Computed values

- a single Na adatom on Cu(111): transition-state theory on RPBE with r²SCAN+rVV10's prefactor (remark: the same calculation in r2SCAN+rVV10 missed its lab check on barriers; a barrier under about 0.01 eV isn't resolved; only a scale, as the barrier is under 3 kT) surface-diffusion hop rate per path, lowest-barrier direction, 25 °C 7e+11 s⁻¹, surface-diffusion hop rate per path, lowest-barrier direction, 100 °C 7.3e+11 s⁻¹, surface-diffusion hop rate per path, lowest-barrier direction, 250 °C 7.7e+11 s⁻¹, surface-diffusion hop rate per path, lowest-barrier direction, 400 °C 8e+11 s⁻¹
- single Cl adatom on the Al(110) surface: transition-state theory on r²SCAN+rVV10 (remark: this method missed its lab check on barriers; only a scale, as the barrier is under 3 kT) surface-diffusion hop rate per path, lowest-barrier direction, 400 °C 1.4e+11 s⁻¹
- single Cr adatom on the Ru(10-10) surface: transition-state theory on r²SCAN+rVV10 with PBEsol's prefactor (remark: this method missed its lab check on barriers; the slab's magnetism may be an artefact) surface-diffusion hop rate per path, lowest-barrier direction, 25 °C 1e+10 s⁻¹, surface-diffusion hop rate per path, lowest-barrier direction, 100 °C 3.5e+10 s⁻¹, surface-diffusion hop rate per path, lowest-barrier direction, 250 °C 1.4e+11 s⁻¹
- single Sn atom adsorbed on monolayer WS2: transition-state theory on PBEsol with r²SCAN+rVV10's prefactor (remark: the same calculation in r2SCAN+rVV10 missed its lab check on barriers) surface-diffusion hop rate per path, lowest-barrier direction, 25 °C 1.5e+08 s⁻¹, surface-diffusion hop rate per path, lowest-barrier direction, 100 °C 9.4e+08 s⁻¹, surface-diffusion hop rate per path, lowest-barrier direction, 250 °C 7.5e+09 s⁻¹, surface-diffusion hop rate per path, lowest-barrier direction, 400 °C 2.4e+10 s⁻¹
- single W adatom on the Fe(100) surface: transition-state theory on RPBE (remark: the same calculation in r2SCAN+rVV10 missed its lab check on barriers) surface-diffusion hop rate per path, lowest-barrier direction, 25 °C 160000 s⁻¹, surface-diffusion hop rate per path, lowest-barrier direction, 100 °C 4e+06 s⁻¹, surface-diffusion hop rate per path, lowest-barrier direction, 250 °C 1.5e+08 s⁻¹, surface-diffusion hop rate per path, lowest-barrier direction, 400 °C 1.1e+09 s⁻¹
- a single Au adatom on Ir(111) under 1.5% of biaxial compression: transition-state theory on RPBE with r²SCAN+rVV10's prefactor (remark: not checked against measurements; only a scale, as the barrier is under 3 kT) surface-diffusion hop rate per path, lowest-barrier direction, 250 °C 7.4e+10 s⁻¹, surface-diffusion hop rate per path, lowest-barrier direction, 400 °C 1.4e+11 s⁻¹
- single Na adatom on the W(100) surface: transition-state theory on r²SCAN+rVV10 (remark: this method missed its lab check on barriers; the slab's magnetism may be an artefact) surface-diffusion hop rate per path, lowest-barrier direction, 25 °C 1.6e+10 s⁻¹, surface-diffusion hop rate per path, lowest-barrier direction, 100 °C 4.1e+10 s⁻¹
- single Ni adatom on Ni(111) with the in-plane lattice compressed by 3% in both directions: transition-state theory on r²SCAN+rVV10 with RPBE's prefactor (remark: not checked against measurements; only a scale, as the barrier is under 3 kT) surface-diffusion hop rate per path, lowest-barrier direction, 250 °C 2.6e+11 s⁻¹, surface-diffusion hop rate per path, lowest-barrier direction, 400 °C 4.2e+11 s⁻¹
- single Co adatom on a 1-ML pseudomorphic Cu overlayer on Rh(111): transition-state theory on PBEsol (remark: not checked against measurements; the added element's arrangement is assumed; only a scale, as the barrier is under 3 kT) surface-diffusion hop rate per path, lowest-barrier direction, 25 °C 1.4e+11 s⁻¹, surface-diffusion hop rate per path, lowest-barrier direction, 100 °C 2.6e+11 s⁻¹, surface-diffusion hop rate per path, lowest-barrier direction, 250 °C 5.1e+11 s⁻¹, surface-diffusion hop rate per path, lowest-barrier direction, 400 °C 7.5e+11 s⁻¹
- single Ge atom adsorbed on monolayer WSe2: transition-state theory on HSE06//r²SCAN+rVV10 with r²SCAN+rVV10's prefactor (remark: the same calculation in r2SCAN+rVV10 missed its lab check on barriers) surface-diffusion hop rate per path, lowest-barrier direction, 25 °C 300000 s⁻¹, surface-diffusion hop rate per path, lowest-barrier direction, 100 °C 5.6e+06 s⁻¹, surface-diffusion hop rate per path, lowest-barrier direction, 250 °C 1.5e+08 s⁻¹, surface-diffusion hop rate per path, lowest-barrier direction, 400 °C 9.7e+08 s⁻¹
- one adsorbed Al atom on the bare (110) surface of InAs: transition-state theory on HSE06//r²SCAN+rVV10 with r²SCAN+rVV10's prefactor (remark: the same calculation in r2SCAN+rVV10 missed its lab check on barriers; the adatom is metastable, as it's lower once it enters or rearranges the surface; the program warned about an electronic state) surface-diffusion hop rate per path, lowest-barrier direction, 25 °C 9.2e+06 s⁻¹, surface-diffusion hop rate per path, lowest-barrier direction, 100 °C 1.3e+08 s⁻¹, surface-diffusion hop rate per path, lowest-barrier direction, 250 °C 2.7e+09 s⁻¹, surface-diffusion hop rate per path, lowest-barrier direction, 400 °C 1.5e+10 s⁻¹
- lone Al adatom on 3% biaxially compressed Ag(111): transition-state theory on RPBE with r²SCAN+rVV10's prefactor (remark: not checked against measurements; only a scale, as the barrier is under 3 kT) surface-diffusion hop rate per path, lowest-barrier direction, 25 °C 4.4e+11 s⁻¹, surface-diffusion hop rate per path, lowest-barrier direction, 100 °C 6.2e+11 s⁻¹, surface-diffusion hop rate per path, lowest-barrier direction, 250 °C 9.1e+11 s⁻¹, surface-diffusion hop rate per path, lowest-barrier direction, 400 °C 1.1e+12 s⁻¹
- a single Sb adatom on Zr(0001): transition-state theory on RPBE with PBEsol's prefactor (remark: the same calculation in r2SCAN+rVV10 missed its lab check on barriers; the program warned about an electronic state; the slab's magnetism may be an artefact; only a scale, as the barrier is under 3 kT) surface-diffusion hop rate per path, lowest-barrier direction, 25 °C 1.4e+11 s⁻¹, surface-diffusion hop rate per path, lowest-barrier direction, 100 °C 2.6e+11 s⁻¹, surface-diffusion hop rate per path, lowest-barrier direction, 250 °C 5e+11 s⁻¹, surface-diffusion hop rate per path, lowest-barrier direction, 400 °C 7.1e+11 s⁻¹
- single W adatom on monolayer h-BN under 3% of biaxial tension: transition-state theory on rev-vdW-DF2 (remark: the same calculation in r2SCAN+rVV10 missed its lab check on barriers; the saddle is unconfirmed; assumes that the spin changes freely along the path; functionals disagree on its spin; the prefactor is assumed, and may be tenfold off; only a scale, as the barrier is under 3 kT) surface-diffusion hop rate per path, lowest-barrier direction, 250 °C 9.9e+11 s⁻¹, surface-diffusion hop rate per path, lowest-barrier direction, 400 °C 2.2e+12 s⁻¹
- single Sb adatom on the Au(111) surface: transition-state theory on RPBE with r²SCAN+rVV10's prefactor (remark: the same calculation in r2SCAN+rVV10 missed its lab check on barriers) surface-diffusion hop rate per path, lowest-barrier direction, 25 °C 1.9e+09 s⁻¹, surface-diffusion hop rate per path, lowest-barrier direction, 100 °C 8.2e+09 s⁻¹, surface-diffusion hop rate per path, lowest-barrier direction, 250 °C 4.2e+10 s⁻¹, surface-diffusion hop rate per path, lowest-barrier direction, 400 °C 1e+11 s⁻¹
- a single Pb adatom on monolayer 1T-HfS2: transition-state theory on r²SCAN+rVV10 (remark: this method missed its lab check on barriers; the search for paths was incomplete; may depend on the cell and k-mesh) surface-diffusion hop rate per path, lowest-barrier direction, 25 °C 3.8e+06 s⁻¹, surface-diffusion hop rate per path, lowest-barrier direction, 100 °C 5.8e+07 s⁻¹, surface-diffusion hop rate per path, lowest-barrier direction, 250 °C 1.3e+09 s⁻¹, surface-diffusion hop rate per path, lowest-barrier direction, 400 °C 7e+09 s⁻¹
- a single W adatom on Mo(211): transition-state theory on r²SCAN+rVV10 (remark: this method missed its lab check on barriers; the adatom is metastable, as it's lower once it enters or rearranges the surface; the slab's magnetism may be an artefact) surface-diffusion hop rate per path, lowest-barrier direction, 25 °C 20 s⁻¹, surface-diffusion hop rate per path, lowest-barrier direction, 100 °C 3200 s⁻¹, surface-diffusion hop rate per path, lowest-barrier direction, 250 °C 1.1e+06 s⁻¹, surface-diffusion hop rate per path, lowest-barrier direction, 400 °C 2.7e+07 s⁻¹
- a single V adatom on bare θ-TaN(0001), ending in Ta: transition-state theory on r²SCAN+rVV10 with rev-vdW-DF2's prefactor (remark: this method missed its lab check on barriers; the slab's magnetism may be an artefact) surface-diffusion hop rate per path, lowest-barrier direction, 25 °C 9e+09 s⁻¹, surface-diffusion hop rate per path, lowest-barrier direction, 100 °C 2.7e+10 s⁻¹, surface-diffusion hop rate per path, lowest-barrier direction, 250 °C 9.2e+10 s⁻¹
- a single Zr adatom on bare TaC(100): transition-state theory on r²SCAN+rVV10 (remark: this method missed its lab check on barriers) surface-diffusion hop rate per path, lowest-barrier direction, 25 °C 7e+08 s⁻¹, surface-diffusion hop rate per path, lowest-barrier direction, 100 °C 3.1e+09 s⁻¹, surface-diffusion hop rate per path, lowest-barrier direction, 250 °C 1.7e+10 s⁻¹, surface-diffusion hop rate per path, lowest-barrier direction, 400 °C 4.3e+10 s⁻¹
- lone Co atom adsorbed on Ta(110) with both in-plane lattice constants expanded by 1.5%: transition-state theory on RPBE with r²SCAN+rVV10's prefactor (remark: not checked against measurements; functionals disagree on its spin) surface-diffusion hop rate per path, lowest-barrier direction, 25 °C 2800 s⁻¹, surface-diffusion hop rate per path, lowest-barrier direction, 100 °C 180000 s⁻¹, surface-diffusion hop rate per path, lowest-barrier direction, 250 °C 2e+07 s⁻¹, surface-diffusion hop rate per path, lowest-barrier direction, 400 °C 2.7e+08 s⁻¹
- single P atom adsorbed on monolayer MoSe2: transition-state theory on r²SCAN+rVV10 (remark: this method missed its lab check on barriers) surface-diffusion hop rate per path, lowest-barrier direction, 25 °C 6500 s⁻¹, surface-diffusion hop rate per path, lowest-barrier direction, 100 °C 300000 s⁻¹, surface-diffusion hop rate per path, lowest-barrier direction, 250 °C 2.3e+07 s⁻¹, surface-diffusion hop rate per path, lowest-barrier direction, 400 °C 2.6e+08 s⁻¹